Simulation summary

rhombohedral BaCa2Zn2CdIn (space group R3m) by DFT (r2SCAN) → elastic stiffness coefficient c33 32.74 GPa, elastic stiffness coefficient c44 15.92 GPa, Voigt-Reuss-Hill Poisson ratio ν_VRH 0.274, polycrystalline longitudinal sound velocity 3.354 km/s, transverse wave speed cT in a polycrystalline solid 1.870 km/s, Debye temperature from elastic constants 199.6 K
tetragonal XeBr4 (space group I4/m), under 4 GPa pressure by r2SCAN+D3(BJ) → elastic stiffness coefficient c33 53.88 GPa, elastic stiffness coefficient c44 4.45 GPa, Voigt-Reuss-Hill Poisson ratio ν_VRH 0.303
trigonal Na2PdNiH6 (space group P-3m1) by DFT (PBEsol) → elastic stiffness coefficient c33 238.7 GPa, elastic stiffness coefficient c44 5.41 GPa
rhombohedral yttrium oxybromide (space group R-3m), keeping the YOCl lattice by HSE06+D3 → elastic stiffness coefficient c33 92.77 GPa, elastic stiffness coefficient c44 19.77 GPa, Voigt-Reuss-Hill Poisson ratio ν_VRH 0.304
hexagonal KZnP (space group P-6m2) by optB88-vdW → elastic stiffness coefficient c33 65.57 GPa, elastic stiffness coefficient c44 20.79 GPa, Voigt-Reuss-Hill Poisson ratio ν_VRH 0.231, polycrystalline longitudinal sound velocity 5.384 km/s, transverse wave speed cT in a polycrystalline solid 3.186 km/s, Debye temperature from elastic constants 362.3 K
tetragonal HfMnAg (space group I4mm) by DFT (PBEsol) → elastic stiffness coefficient c33 153.2 GPa, elastic stiffness coefficient c44 75.98 GPa, maximum spin magnetic moment on a single atom 2.905 Bohr magnetons
trigonal GaB2NAs2 (space group P3m1) by DFT (r2SCAN) → elastic stiffness coefficient c33 359.1 GPa, elastic stiffness coefficient c44 96.58 GPa, Voigt-Reuss-Hill Poisson ratio ν_VRH 0.178, polycrystalline longitudinal sound velocity 7.512 km/s, transverse wave speed cT in a polycrystalline solid 4.700 km/s, Debye temperature from elastic constants 653.9 K
TiNi6Ge (space group P4/mmm) by hybrid DFT (HSE06) → elastic stiffness coefficient c33 303.4 GPa, elastic stiffness coefficient c44 130.0 GPa, Voigt-Reuss-Hill Poisson ratio ν_VRH 0.293, polycrystalline longitudinal sound velocity 6.283 km/s, transverse wave speed cT in a polycrystalline solid 3.400 km/s, Debye temperature from elastic constants 505.7 K
rhombohedral lithium hexafluoroplumbate (space group R3) by PBEsol+D3 → elastic stiffness coefficient c33 42.42 GPa, elastic stiffness coefficient c44 16.65 GPa, Voigt-Reuss-Hill Poisson ratio ν_VRH 0.271, polycrystalline longitudinal sound velocity 3.334 km/s, transverse wave speed cT in a polycrystalline solid 1.868 km/s, Debye temperature from elastic constants 268.1 K
tetragonal Pt5InGe (space group P4/mmm) by DFT (r2SCAN) → elastic stiffness coefficient c33 283.2 GPa, elastic stiffness coefficient c44 76.14 GPa, Voigt-Reuss-Hill Poisson ratio ν_VRH 0.350, polycrystalline longitudinal sound velocity 4.246 km/s, transverse wave speed cT in a polycrystalline solid 2.040 km/s, Debye temperature from elastic constants 269.0 K
tetragonal CaLuSeS (space group P4mm) by DFT (r2SCAN) → elastic stiffness coefficient c33 189.0 GPa, elastic stiffness coefficient c44 36.95 GPa, Voigt-Reuss-Hill Poisson ratio ν_VRH 0.234, polycrystalline longitudinal sound velocity 4.852 km/s, transverse wave speed cT in a polycrystalline solid 2.858 km/s, Debye temperature from elastic constants 335.6 K
Cu2TiN2 (space group P-3m1) by DFT (r2SCAN) → elastic stiffness coefficient c33 233.6 GPa, elastic stiffness coefficient c44 78.88 GPa, Voigt-Reuss-Hill Poisson ratio ν_VRH 0.290, polycrystalline longitudinal sound velocity 6.891 km/s, transverse wave speed cT in a polycrystalline solid 3.747 km/s, Debye temperature from elastic constants 575.5 K